Within r²SCAN, tetragonal La2Pd3PtGa4 intermetallic in P-4m2 is found to have a computed VBM–CBM gap of 0.00 eV.
Within HSE06, cubic Cs2CaCdCl6 (cesium calcium cadmium chloride) in Fm-3m is found to have a computed VBM–CBM gap of 5.62 eV.
Within HSE06, K3Gd(BO3)2 in Pnnm is found to have a computed VBM–CBM gap of 4.81 eV.
monoclinic HgCdBr3 (mercury cadmium bromide) in C2/m was studied in HSE06, where its computed VBM–CBM gap equals 3.52 eV.
orthorhombic La2BiF11 (lanthanum bismuth fluoride) in Ibam was studied in HSE06, where its computed VBM–CBM gap equals 3.41 eV.
Within HSE06, Tl3La2PuTe6 in C2/m is found to have a computed VBM–CBM gap of 1.41 eV.
Within r²SCAN, tetragonal Ir2ZnGa intermetallic in P4/mmm is found to have a computed VBM–CBM gap of 0.00 eV.
hexagonal CeHoH2I4 in P-6m2 was studied in HSE06 (remark: 4f levels left out), where its computed VBM–CBM gap equals 3.33 eV.
Within HSE06, Na3InS3 in C2/c is found to have a computed VBM–CBM gap of 3.36 eV.
Ba6P2Br3Cl in C2/m was studied in HSE06, where its computed VBM–CBM gap equals 0.00 eV.
Within r²SCAN, rhombohedral Y3Rh4In intermetallic in R-3m is found to have a computed VBM–CBM gap of 0.00 eV.
hexagonal Tb5Ge3B in P63/mcm was studied in r²SCAN (remark: 4f levels left out), where its computed VBM–CBM gap equals 0.00 eV.
Within r²SCAN, LaMg4Ag2 in P42/mnm is found to have a computed VBM–CBM gap of 0.00 eV.
Within HSE06, monoclinic Ce2Ti2SiO9 in C2/m is found to have a computed VBM–CBM gap of 2.04 eV.
tetragonal Ca2FeO4 (calcium iron oxide) in I41/acd was studied in r2SCAN+U, where its computed VBM–CBM gap equals 0.00 eV.
Within r²SCAN, Li6Yb(BO3)3 in P21/c is found to have a computed VBM–CBM gap of 1.00 eV.
Au2InGeTe4 in I-4 was studied in r2SCAN+rVV10, where its computed VBM–CBM gap equals 0.00 eV.
LaYRhGe in Amm2 was studied in r²SCAN, where its computed VBM–CBM gap equals 0.00 eV.
orthorhombic CeAmSe3 (cerium americium selenide) in Cmcm was studied in HSE06, where its computed VBM–CBM gap equals 0.66 eV.
rhombohedral Li4CePu3S8 (lithium cerium plutonium sulfide) in R-3m was studied in HSE06, where its computed VBM–CBM gap equals 2.32 eV.
CrWO4 in Cmmm was studied in HSE06, where its computed VBM–CBM gap equals 0.60 eV.
monoclinic KCuP2Se5 in P21/c was studied in HSE06, where its computed VBM–CBM gap equals 2.32 eV.
MgNb3S6 in P6322 was studied in HSE06, where its computed VBM–CBM gap equals 0.00 eV.
orthorhombic CsPtUTe3 (cesium platinum uranium telluride) in Cmcm was studied in HSE06, where its computed VBM–CBM gap equals 0.00 eV.